First-principles data

CuAsBrCl<sub>6</sub> in P1, no. 1 | r2SCAN+U+rVV10 | calculated E<sub>g</sub>^dir: 1.06 eV
Sr3Al2VO9 in P-3m1 | r²SCAN | D(E<sub>F</sub>): 0.22 per eV per atom
Sc2Mg2PtCuZn2 in P-4m2 | r²SCAN | (ρλ)_max (worst transport axis): 11.9 ×10⁻¹⁶ Ω m²
NpKCl<sub>6</sub> in R-3, no. 148 | r2SCAN+rVV10 shifted to the HSE06 gap | refractive index n (λ → ∞): 1.89 | electronic contribution to the dielectric constant: 3.56 | index of refraction n for 589 nm light: 1.96 | birefringence in the long-wavelength limit: 0.047 | birefringence at 589 nm: 0.060 | direct absorption edge (α = 1 μm⁻¹): 2.87 eV
GaPd<sub>3</sub>Ca<sub>4</sub> in Pmm2, no. 25 | r²SCAN | width of the hyperbolic region: 0.00 eV | average interband contribution to Im(ε) in the 800–2500 nm range: 33
AlGaAg<sub>2</sub>Sr in Imm2, no. 44 | r²SCAN | bulk modulus: 62 GPa
Mg5Zn4 in C2/m | r²SCAN | absorption cross section per unit volume of a small sphere in water from 400 to 700 nm: 7.3 μm²/μm³ | absorption cross section per unit volume of a small sphere in water from 700 to 1350 nm: 2.4 μm²/μm³
CdCu<sub>2</sub>GeTe<sub>3</sub>S in Cm, no. 8 | r2SCAN+rVV10 | hole effective mass along a*: 0.15 mₑ | hole eff. mass (c direction): 1.2 mₑ | b-axis hole effective mass: 1.4 mₑ
Al<sub>2</sub>ZnMn in I4/mmm, no. 139 | r²SCAN | ⟨q<sub>Bader</sub>⟩(Mn): -0.44 e | ⟨q<sub>Bader</sub>⟩(Zn): -0.50 e | ⟨q<sub>Bader</sub>⟩(Al): 0.47 e
GaCu<sub>2</sub>LaSr<sub>2</sub>O<sub>7</sub> in Ima2, no. 46 | HSE06 | calculated E<sub>gap</sub>: 2.66 eV
sodium trifluorocuprate in P2<sub>1</sub>/c, no. 14 | HSE06 | maximum absolute local magnetic moment on Cu (atomic-sphere integration): 0.82 μ_B
GaRuCoSi in F-43m, no. 216 | HSE06 | calculated E<sub>gap</sub>: 0.00 eV
HfZnLi<sub>2</sub>O<sub>4</sub> in I-4m2, no. 119 | r²SCAN | shortest Hf–O distance: 2.07 Å | shortest Li–O distance: 2.09 Å | shortest Zn–O distance: 2.10 Å
ZnEuPH in P6<sub>3</sub>mc, no. 186 | r²SCAN | shortest Zn–H distance: 1.70 Å | shortest Zn–P distance: 2.42 Å | shortest Eu–H distance: 2.46 Å
Ru<sub>3</sub>Ta<sub>2</sub>Li in P4/mmm, no. 123 | r²SCAN | absorption cross section per unit volume of a small sphere in water from 400 to 700 nm: 8.6 μm²/μm³ | absorption cross section per unit volume of a small sphere in water from 700 to 1350 nm: 3.7 μm²/μm³
MnCu<sub>2</sub>Cl<sub>6</sub> in P2<sub>1</sub>/c, no. 14 | r2SCAN+U shifted to the HSE06 gap | principal refractive index at 589 nm (32° from a): 1.52 | refractive index at 589 nm at 56° to the c axis: 2.10 | index of refraction for b-polarized light (589 nm): 2.31
Fe3GeTe2 in P63/mmc | r2SCAN+rVV10 | 5s orbital population per Te atom (occupied states): 1.9 | occupied Te 5s band center relative to the Fermi level: -11.44 eV | 5p orbital population per Te atom (occupied states): 4.4 | occupied Te 5p band center relative to the Fermi level: -3.08 eV
IrFe<sub>2</sub> in C2/m, no. 12 | r²SCAN | ΔH<sub>f</sub>: -0.10 eV atom⁻¹
NbFeNiAl in F-43m | r²SCAN | imaginary part of the interband dielectric function at 0.5 eV: 2.9 | imaginary part of the interband dielectric function at 0.75 eV: 19 | imaginary part of the interband dielectric function at 1 eV: 27 | imaginary part of the interband dielectric function at 1.25 eV: 40 | imaginary part of the interband dielectric function at 1.5 eV: 33 | imaginary part of the interband dielectric function at 2 eV: 24
Ni(CH3O2N2)2·2H2O in C2/c | r2SCAN+U+rVV10 | atomic volume: 8.2 Å³ per atom
BaCu2(PO4)2 in P-1 | r²SCAN | m<sub>h</sub> at 10° to [001]: 15 mₑ | hole effective mass at 19° from [110]: 36 mₑ
Co2Ir in Cmcm | r²SCAN | imaginary part of the interband dielectric function at 0.5 eV: 57 | imaginary part of the interband dielectric function at 0.75 eV: 45 | imaginary part of the interband dielectric function at 1 eV: 42 | imaginary part of the interband dielectric function at 1.25 eV: 41 | imaginary part of the interband dielectric function at 1.5 eV: 49 | imaginary part of the interband dielectric function at 2 eV: 40
InAuZr in F-43m, no. 216 | r²SCAN | bulk modulus: 119 GPa
Au<sub>2</sub>RhLa<sub>3</sub> in C2/m, no. 12 | r²SCAN | atomic volume: 28.4 Å³ per atom
GaZnCa<sub>2</sub> in P4/mmm, no. 123 | r²SCAN | dip position in the reflection spectrum: 540 nm | minimum reflectance of the dip: 50 %
NpH<sub>2</sub>Br<sub>6</sub> in Pnnm, no. 58 | r2SCAN+rVV10 shifted to the HSE06 gap | direct absorption edge (α = 1 μm⁻¹): 2.82 eV | calculated absorption onset energy minus bandgap: 0.04 eV | direct absorption edge (α = 10 μm⁻¹): 3.83 eV | direct-transition absorption coefficient α(589 nm): 0.00 per μm | ideal solar conversion efficiency of a 0.5 micron thick PV cell without phonon-assisted absorption: 4.1 %
LiCoCO<sub>7</sub>P in P2<sub>1</sub>, no. 4 | r2SCAN+U | mean Bader atomic volume of lithium: 3.3 Å3 | mean Bader atomic volume of cobalt: 6.9 Å3 | mean Bader atomic volume of carbon: 3.4 Å3 | mean Bader atomic volume of phosphorus: 2.8 Å3 | mean Bader atomic volume of oxygen: 15.3 Å3
TaLaN<sub>2</sub>S in P4mm, no. 99 | r²SCAN | size of the Ta NMR quadrupolar coupling C<sub>Q</sub>: 3004 MHz | highest pure quadrupole resonance frequency of tantalum: 644 MHz | N-site V<sub>zz</sub>: -1.97 ×10²¹ V/m² | (V<sub>xx</sub> − V<sub>yy</sub>)/V<sub>zz</sub> at the N site: 0.19 | size of the N NMR quadrupolar coupling C<sub>Q</sub>: 0.973 MHz | highest pure quadrupole resonance frequency of nitrogen: 0.775 MHz
Zn<sub>2</sub>Cu<sub>8</sub>Si in C2/m, no. 12 | r²SCAN | mean Bader atomic volume of copper: 11.7 Å3 | mean Bader atomic volume of zinc: 11.9 Å3 | mean Bader atomic volume of silicon: 13.2 Å3
ZrIrPdSn in F-43m | r²SCAN | ΔH<sub>f</sub>: -0.69 eV atom⁻¹
Co2CrV3(PO4)6 in P1 | r2SCAN+U | elastic tensor component C<sub>45</sub>: -13.5 GPa | elastic tensor component C<sub>46</sub>: 5.5 GPa | elastic tensor component C<sub>56</sub>: 11.2 GPa
IrRuNiTa in Pmmm, no. 47 | r²SCAN | imaginary part of the interband dielectric function at 0.5 eV: 41 | imaginary part of the interband dielectric function at 0.75 eV: 33 | imaginary part of the interband dielectric function at 1 eV: 36 | imaginary part of the interband dielectric function at 1.25 eV: 31 | imaginary part of the interband dielectric function at 1.5 eV: 32 | imaginary part of the interband dielectric function at 2 eV: 36